optB88-vdW gives a neutral Ag-site vacancy (VAg) in CaAg₂ (Imma) (24-site supercell, μ_Ag at the Ag-rich limit) (remark: doubtful: it includes the strain energy of another functional's geometry) a formation energy of 0.69 eV. DFT-r2SCAN predicts that the neutral F interstitial (Fᵢ) in rubidium tellurate (I4/mmm) (35-atom supercell) has a largest shift of a host atom of 0.083 Å. SevenNet-l3i5 (machine-learned potential) gives LuHOS (P21/m) a shear modulus (Hill average) of 29.34 GPa, a Young's modulus (Hill average) of 76.89 GPa, a Poisson's ratio (Hill average) of 0.310, a longitudinal speed of sound in a polycrystal of 4.105 km/s, a transverse speed of sound in a polycrystal of 2.153 km/s and an elastic Debye temperature of 292.7 K. DFT-PBEsol gives an Au₂Ag₇Ga₂(110) slab (C2/m) (thickness t = 13.9 Å) a mean distance to the nearest neighbour of 2.670 Å, a distance between the film's outermost nuclei of 13.22 Å and a shortest distance between two atoms of 2.532 Å. DFT-PBEsol gives an Ag₂SnTiS₄(110) slab (Pmn2₁) (thickness t = 10.5 Å) a computed band gap of 1.22 eV. DFT-HSE06 gives BaZnSi (P6₃/mmc) (remark: doubtful: it includes the strain energy of another functional's geometry) a formation energy of -0.41 eV/atom. DFT-PBEsol predicts that a neutral C interstitial in TiCuAl6 (Cmmm) (32-atom cell, from the pure elements) has a formation energy of 1.82 eV. DFT (LDA) gives Sc on the Ca site (ScCa) in Ca₂In₈Sn (Cmmm) (1 of 6 replaced) a density of states within about 0.4 eV of the Fermi level of 0.509 states/eV per atom. DFT-r2SCAN predicts that In6PAs4Sb (P3m1) has a lattice constant a of 4.348 Å and a lattice constant c of 21.34 Å. rVV10 gives Hf substituting for Ta (next to 4 Ir and 4 Mo) in Ta4Mo3Ir (Pmmm) (25% Hf) (remark: doubtful: the average over energy may be far from the value at the Fermi level itself, and can even change the other way) a density of states within about 0.4 eV of the Fermi level of 0.625 states/eV per atom. DFT-PBEsol predicts that Hf on the Zr site (HfZr) (next to 1 N) in Zr₂Nb₂CN (P4mm) (Hf doping level: 5.56%) has a density of states within about 0.4 eV of the Fermi level of 0.720 states/eV per atom. DFT-HSE06 gives an ordered PdIn₀.₇₅Al₀.₂₅(110) slab (P4/mmm) (thickness t = 8.9 Å) a density of states within about 0.2 eV of the Fermi level of 0.315 states/eV per atom.